Calculated properties

HSE06 on r²SCAN geometries run on non-crystalline InGaZnO4, O atom (neighbours Zn at 1.99 Å (which has 4 O), In at 2.01 Å (5 O), In at 2.18 Å (6 O); 3.32 Å from the defect) at an O vacancy (charge 0; the missing O was bonded to 1 In and 3 Zn; nearest metals Zn at 1.6 Å, In at 1.7 Å, Zn at 1.8 Å, Zn at 2.8 Å and Zn at 3.3 Å) (remark: such values missed their lab check; a learned potential made the glass; includes a lasting rearrangement of the glass) finished: ¹⁷O quadrupolar coupling constant C_Q = 3.80 MHz, asymmetry parameter of the nuclear quadrupole interaction = 0.73
r²SCAN run on amorphous In-Ga-Zn-O (In:Ga:Zn = 10:1:1), O atom (bonded to 4 In; 3.38 Å from the defect) at an O vacancy holding one H (charge +1; as H on metal; the missing O was bonded to 4 In; nearest metals In at 2.0 Å, In at 2.3 Å, In at 2.6 Å, In at 2.7 Å and Ga at 3.4 Å) (remark: such values missed their lab check; a learned potential made the glass) finished: ¹⁷O quadrupolar coupling constant C_Q = 3.28 MHz, asymmetry parameter of the nuclear quadrupole interaction = 0.73
r²SCAN run on non-crystalline Ga2O3, O atom (bonded to 3 Ga; 3.53 Å from the defect) at interstitial H (charge +1; as a hydroxyl; nearest metals Ga at 2.5 Å, Ga at 2.6 Å, Ga at 2.6 Å, Ga at 3.2 Å and Ga at 3.3 Å) (remark: such values missed their lab check; a learned potential made the glass) finished: ¹⁷O quadrupolar coupling constant C_Q = 6.26 MHz, asymmetry parameter of the nuclear quadrupole interaction = 0.03
r²SCAN with semicore states run on amorphous In-Ga-Zn oxide (In:Ga:Zn = 1:1:2), O atom (bonded to 2 In, 1 Ga and 1 Zn at 1.99 to 2.25 Å), defect-free, quenched sample 3 (remark: such values missed their lab check; a learned potential made the glass; the sign means little, as η is near 1) finished: ¹⁷O quadrupolar coupling constant C_Q = 2.56 MHz
HSE06 on r²SCAN geometries run on amorphous indium-zinc oxide (1:3 In:Zn), O atom (bonded to 4 Zn; 2.72 Å from the defect) at interstitial H (charge -1; as H on metal; nearest metals Zn at 1.7 Å, Zn at 1.7 Å, Zn at 2.6 Å, Zn at 2.6 Å and Zn at 2.7 Å) (remark: such values missed their lab check; a learned potential made the glass; usually not the lowest form at this charge; the sign means little, as η is near 1) finished: ¹⁷O quadrupolar coupling constant C_Q = -2.35 MHz
HSE06 on r²SCAN geometries run on amorphous In-Ga-Zn-O (In:Ga:Zn = 2:1:1), O atom (bonded to 1 In, 1 Ga and 1 Zn; 2.71 Å from the defect) at an O vacancy holding two H (charge 0; as two H on metals; the missing O was bonded to 3 In and 1 Zn; nearest metals In at 2.0 Å, In at 2.2 Å, In at 2.3 Å, Zn at 3.1 Å and Ga at 3.6 Å) (remark: such values missed their lab check; a learned potential made the glass) finished: ¹⁷O quadrupolar coupling constant C_Q = 5.85 MHz
LAK on r²SCAN geometries run on amorphous gallium-zinc oxide (1:1 Ga:Zn), O atom (bonded to 2 Ga and 1 Zn; 2.93 Å from the defect) at an O vacancy (charge 0; the missing O was bonded to 2 Ga and 2 Zn; nearest metals Ga at 1.4 Å, Ga at 1.6 Å, Zn at 2.3 Å, Zn at 2.8 Å and Zn at 2.9 Å) (remark: such values missed their lab check; a learned potential made the glass) finished: ¹⁷O quadrupolar coupling constant C_Q = 5.36 MHz
LAK on r²SCAN geometries run on amorphous In-Ga-Zn-O (In:Ga:Zn = 3:1:1), O atom (bonded to 3 In and 1 Zn; 3.61 Å from the defect) at an O vacancy (charge 0; the missing O was bonded to 1 In and 3 Zn; nearest metals In at 1.2 Å, Zn at 2.0 Å, Zn at 2.4 Å, Zn at 2.8 Å and Zn at 3.3 Å) (remark: such values missed their lab check; a learned potential made the glass) finished: ¹⁷O quadrupolar coupling constant C_Q = 2.49 MHz
HSE06 on r²SCAN geometries run on amorphous indium-zinc oxide (1:1 In:Zn), O atom (bonded to 2 In and 2 Zn; 3.11 Å from the defect) at an O vacancy (charge +2; the missing O was bonded to 1 In and 3 Zn; nearest metals Zn at 1.9 Å, In at 2.1 Å, Zn at 2.2 Å, Zn at 3.1 Å and Zn at 3.2 Å) (remark: such values missed their lab check; a learned potential made the glass) finished: ¹⁷O quadrupolar coupling constant C_Q = -3.20 MHz
HSE06 on r²SCAN geometries run on amorphous In-Ga oxide (In:Ga = 3:1), O atom (bonded to 4 In at 2.14 to 2.40 Å), defect-free, quenched sample 4 (remark: such values missed their lab check; a learned potential made the glass) finished: ¹⁷O quadrupolar coupling constant C_Q = 3.56 MHz
LAK on r²SCAN geometries run on amorphous In-Ga-Zn oxide (In:Ga:Zn = 1:3:2), O atom (bonded to 2 Ga and 1 Zn; 3.01 Å from the defect) at an O vacancy (charge 0; the missing O was bonded to 1 Ga and 3 Zn; nearest metals Zn at 1.4 Å, Ga at 1.6 Å, Zn at 2.0 Å, Zn at 2.0 Å and Ga at 3.1 Å) (remark: such values missed their lab check; a learned potential made the glass) finished: ¹⁷O quadrupolar coupling constant C_Q = 5.10 MHz
r²SCAN with semicore states run on amorphous indium-gallium oxide (1:5 In:Ga), O atom (bonded to 3 Ga at 1.84 to 2.00 Å), defect-free, melt-quenched sample 1 (remark: such values missed their lab check; a learned potential made the glass) finished: ¹⁷O quadrupolar coupling constant C_Q = 4.31 MHz
r²SCAN run on amorphous In-Ga-Zn-O (In:Ga:Zn = 4:1:1), O atom (bonded to 2 In and 1 Ga; to 3 In and 1 Ga without the defect; 3.09 Å from the defect) at an O vacancy (charge +2; the missing O was bonded to 3 In and 1 Zn; nearest metals In at 2.4 Å, In at 2.6 Å, Zn at 2.6 Å, In at 2.7 Å and In at 3.3 Å) (remark: such values missed their lab check; a learned potential made the glass; the sign means little, as η is near 1) finished: ¹⁷O quadrupolar coupling constant C_Q = -2.82 MHz, asymmetry parameter of the nuclear quadrupole interaction = 0.93